Simulation summary

Within r²SCAN+U, KMgMoF$_6$ (Imma) is found to have a saturation magnetic polarisation J$_s$ of 0.24 T.